Calculated properties

SnRhNiMn (space group F4̄3m) by r2SCAN meta-GGA => volume per atom 15 A^3/atom
CsMn3O6 (space group Cm) by r2SCAN+U => volume per atom 16 A^3/atom
Ni4ZnP3 (space group Pm) by r2SCAN meta-GGA => volume per atom 12 A^3/atom
K2MgCdF6 (space group P4/mmm) by r2SCAN meta-GGA => volume per atom 15 A^3/atom
MnMg₂H₇ (space group Cmcm) by PBEsol, harmonic => lowest non-acoustic phonon frequency at Γ using the PBEsol functional (negative values denote imaginary modes) 109 1/cm, ω_max(Γ) (PBEsol, no NAC) 2110 1/cm, lowest cell-doubling zone-boundary phonon frequency from PBEsol (imaginary frequencies given as negative) -11 1/cm, upper edge of the PBEsol phonon spectrum 2110 1/cm
PdNiS₂ (space group Pm) by DFT (PBE) => calculated bandgap 0.0 eV
FeF₄ (space group P1̄) by DFT (PBE) => largest atomic magnetic moment 3.76 μB, saturation magnetisation μ_0M_s 0.22 T, energy gain of the FM state over the most stable alternative spin configuration -77 meV per magnetic atom
AlLiSi₂N₄ (space group Cmc2₁) by DFT (PBE) => calculated bandgap 4.0 eV
LiCoFeF6 (space group P321) by r2SCAN+U => volume per atom 11 A^3/atom
USeS (space group P4/nmm) by r2SCAN meta-GGA => volume per atom 23 A^3/atom
VLi₃Te₂O₉ (space group P1̄) by r2SCAN+U => ΔE_f -1.8 eV per atom
AlRbCl₄ (space group Pnma) by r2SCAN meta-GGA => r2SCAN electronic dielectric constant 2.36
PdTlSb₂O₈ (space group Cmmm) by a learned potential, on a structure that the potential relaxed and DFT didn't => MLIP-relaxed volume (no DFT relaxation) 12.19 A^3/atom, E_f (MLIP energy and geometry, not DFT-relaxed) -1.154 eV per atom, energy relative to competing phases from a machine-learning potential, on a geometry optimized with the potential but not with DFT 51 meV atom⁻¹
ZrS₄ (space group P4/nbm) by HSEsol => ΔE_f -1.0 eV per atom
AlCsI₄ (space group P2₁/c) by HSE06 hybrid DFT => ΔE_f -1.2 eV per atom
BiLiCs₂F₆ (space group Fm3̄m) by HSE06 hybrid DFT => calculated minimum direct band gap 6.87 eV